Task: estimate the rev-vdW-DF2 result for Fe7Co2 (P-3m1).
Answer: ρ_calc 8.31 g/cm^3, energy relative to the most stable decomposition products 3 meV atom⁻¹ and DOS at E_F 0.48 per eV per atom

Task: estimate the PBEsol result for BiAlTeO6 (P312).
Answer: bulk elastic modulus 148 GPa

Q: What does r²SCAN+rVV10 give for Y3P2Se (P-3m1)?
A: The formation energy from the elements is -2.0 eV atom⁻¹.

Task: estimate the HSE06 result for ordered LiTa0.25Nb0.75O3 (R3).
Answer: ρ_calc 5.36 g/cm^3 and energy relative to the most stable decomposition products 2 meV atom⁻¹

Q: What does r²SCANh give for GeTe7Se8O32 (P1)?
A: The calculated energy gap is 4.1 eV.

Q: What does r2SCAN give for Nb6Zn7 (01-15) (R-3m)?
A: The workfunction is 4.0 eV.

Q: What does RPBE give for C40 niobium digermanide (0001)?
A: The RPBE E_ads(N2, molecular) is -0.52 eV.

Task: estimate the DD-r²SCANH result for Ca2Ti3O8 (C2/m).
Answer: calculated energy gap 5.2 eV

Q: What does r2SCAN give for DyCdIn (11-21) (P-62m)?
A: The E_ads(H) from r2SCAN is -0.745 eV, the *CO adsorption energy ΔE from r2SCAN is -1.53 eV and the difference in adsorption energy (H minus CO) at the r2SCAN level is 0.78 eV.

Task: estimate the r2SCAN result for Ti6Ni7Ga16N (Fm-3m).
Answer: ρ_calc 7.53 g/cm^3, cohesive energy 4.23 eV atom⁻¹ and DOS at E_F 0.402 per eV per atom

Task: estimate the r²SCAN+rVV10 result for germanium ditelluride (I-42d).
Answer: ρ_calc 5.34 g/cm^3, energy relative to the most stable decomposition products 24 meV atom⁻¹ and cohesive energy 3.02 eV atom⁻¹

Q: What does DD-RSH-CAM, as a correction to r²SCAN give for Ca(SeCN)2 (100) (C2/c)?
A: The E_vac − E_VBM (DD-RSH-CAM) is 7.45 eV and the electron affinity χ calculated with DD-RSH-CAM is 2.16 eV.

Task: estimate the HSE06 result for Ca4Ta6O19 (I23).
Answer: calculated energy gap 4.3 eV

Q: What does r²SCAN+U give for Mg2NiO3 (C2/m)?
A: The bulk elastic modulus is 181 GPa.

Task: estimate the an optimally tuned hybrid with spin-orbit coupling result for inverse spinel magnesium indium oxide (P4122).
Answer: calculated energy gap 3.9 eV

Task: estimate the r2SCAN result for the (112) surface of BaPd2PbAs (P4/nmm).
Answer: workfunction 3.5 eV

Task: estimate the r2SCAN result for HfCu2P2 (P-3m1).
Answer: formation energy from the elements -0.7 eV atom⁻¹

Q: What does r2SCAN give for Mn2Pt6B (Fm-3m) (remark: the magnetic order is undecided)?
A: The maximum local magnetic moment is 4.33 μ_B, the volume magnetization μ_0M is 0.86 T, the magnitude of the spin polarization at the Fermi level is 1 % and the energy advantage of parallel spin alignment over the best alternative arrangement is 1 meV per magnetic atom.

Q: What does r2SCAN give for Zr2Fe12P7 (21-30) (P-6)?
A: The surface energy is 2.0 J/m².

Task: estimate the HSEsol result for MgSnAsP (I212121).
Answer: formation energy from the elements -0.4 eV atom⁻¹

Task: estimate the r2SCAN result for the (111) surface of Ta3CoAl2C (Fd-3m) (remark: on the Ta side of (111), with the saddle 0.69 eV below the gas).
Answer: r2SCAN NH3(g) dissociative chemisorption barrier 0.00 eV

Q: What does G₀W₀@r²SCAN give for Al4SnC4 (P63mc)?
A: The calculated G0W0 band gap is 1.62 eV.

Q: What does the study of adsorption in HSE06 (starting from r²SCAN+rVV10's structures) give for AgCd2AlTe4 (102) (I-42m) (remark: at this coverage)?
A: The E_ads(H) from HSE06 is 0.80 eV.

Task: estimate the r2SCAN result for the (210) surface of MgIr2Al (Fm-3m).
Answer: surface energy 2.5 J/m²

Task: estimate the r2SCAN result for ordered Hf0.0625Zr0.9375O2 (I-42m).
Answer: G 70 GPa and elastic modulus 187 GPa

Q: What does r²SCAN+rVV10 give for Pb2As2Te5 (P-3m1)?
A: The G is 25 GPa and the elastic modulus is 62 GPa.

Task: estimate the r²SCAN+rVV10 result for the (110) surface of MgB12 (Fm-3m).
Answer: workfunction 4.7 eV

Task: estimate the G₀W₀@r²SCAN result for thortveitite-type scandium pyrogermanate (C2/m).
Answer: calculated G0W0 band gap 7.19 eV

Q: What does r2SCAN give for Sc5Si4 (P41212)?
A: The ρ_calc is 3.28 g/cm^3, the energy relative to the most stable decomposition products is 17 meV atom⁻¹, the cohesive energy is 5.14 eV atom⁻¹ and the DOS at E_F is 0.64 per eV per atom.

Q: What does r²SCAN+rVV10 give for CaGa(HAsO4)(AsO4)·2H2O (P21)?
A: The total magnetic moment per atom is 0.0 Bohr magnetons per atom.

Task: estimate the r²SCAN+rVV10 result for LiSc(CN2)2 (Pbcn).
Answer: bulk elastic modulus 76 GPa

Task: estimate the r2SCAN result for Y3Al (Pm-3m).
Answer: G 32 GPa and elastic modulus 80 GPa